Computed values

At the DFT (PBEsol) level, Zr4RuCu (space group P4/mmm) shows a resistivity ρ at 300 K of 23 μΩ-cm. At the DFT (PBEsol) level, Cu2Al5 (space group No. 12) shows a resistivity ρ at 300 K of 5 μΩ-cm. According to DFT (PBEsol), Ru7Pt (space group No. 187) has a resistivity ρ at 300 K of 10 μΩ-cm. At the DFT (PBEsol) level, Ti4CN3 (space group No. 65) shows a resistivity ρ at 300 K of 14 μΩ-cm. At the r2SCAN meta-GGA level, SrLaZn2Sb2 (space group No. 164) (cell parameters taken from SrLaCu2Sb2) shows a resistivity ρ at 300 K of 67 μΩ-cm. According to DFT (PBEsol), W3Rh2Pt (space group No. 123) has a resistivity ρ at 300 K of 12 μΩ-cm. According to DFT (PBEsol), Y3Ir2Cu (space group P4/mmm) has a resistivity ρ at 300 K of 16 μΩ-cm. According to r2SCAN meta-GGA, WMoPtNi (space group No. 47) has a resistivity ρ at 300 K of 22 μΩ-cm. At the r2SCAN meta-GGA level, Mg2Rh4AlSi (space group No. 123) shows a resistivity ρ at 300 K of 3 μΩ-cm. At the DFT (PBEsol) level, ordered Hf0.75Zr0.25C (space group No. 221) shows a resistivity ρ at 300 K of 15 μΩ-cm. According to DFT (PBEsol), MgPt6Ga (space group No. 123) has a resistivity ρ at 300 K of 20 μΩ-cm. Experimentally, unstrained Ti2CGe (211 MAX phase, P63/mmc) has a resistivity of 30 μΩ cm (300 K). At the DFT (PBEsol) level, MAX-phase Ti2CGe (biaxially strained by +1.5% in the (10-10) plane, cell otherwise fixed) shows a resistivity ρ at 300 K of 18 μΩ-cm. Measurements on unstrained Ti3C2Ge (312 MAX phase, P63/mmc) find a resistivity of 28 μΩ cm (300 K). According to r2SCAN meta-GGA, Ti3C2Ge MAX phase ((0001) in-plane biaxial strain of -0.8%) has a resistivity ρ at 300 K of 17 μΩ-cm. According to DFT (PBEsol), Ti4C3 (space group No. 12) (cell parameters taken from V4C3) has a resistivity ρ at 300 K of 14 μΩ-cm. According to DFT (PBEsol), La2GaSn (space group No. 38) (cell parameters taken from Sr2GaSn) has a resistivity ρ at 300 K of 107 μΩ-cm. At the r2SCAN meta-GGA level, TiNiAl2 (space group P4/mmm) shows a resistivity ρ at 300 K of 13 μΩ-cm.